DFT results

ZnO (R3m), -2% biaxial strain in the (10-10) plane; PBEsol; mean electron effective mass 0.13 m_e; vs experiment: unstrained ZnO (wurtzite, P63mc): electron mass 0.28 m_e (isotropic)
Sn3Br4I2 (P-3m1), (0001) biaxial strain, ε = -1%; r2SCAN; mean electron effective mass 0.52 m_e
MgCdPb2O4 (Pmm2); rev-vdW-DF2; mean electron effective mass 0.77 m_e
C6H2Cl2O4 (P21/c), at 6 GPa; r²SCAN+D3(BJ); mean electron effective mass 2.41 m_e
AgSbS16F6 (C2/c), pressurized to 1.5 GPa; r²SCAN+D3(BJ)-ATM (remark: doubtful); mean electron effective mass 1.73 m_e
SrBiPO6 (P312); revTPSS; mean electron effective mass 0.46 m_e
BaHfAs2O8 (C2/m); LDA; mean electron effective mass 0.48 m_e
CsYCdCl6 (P312); r2SCAN; mean electron effective mass 0.82 m_e
BaAu2SiSe4 (I222); r2SCAN; mean electron effective mass 0.28 m_e
KNaSr2Cl6 (R3); PBEsol+D3(BJ); mean electron effective mass 0.43 m_e
C5H9F4Hg2NO2 (P1); HSE06+D3; mean electron effective mass 1.33 m_e
SrMgS2 (Pmmn); LDA; mean electron effective mass 0.45 m_e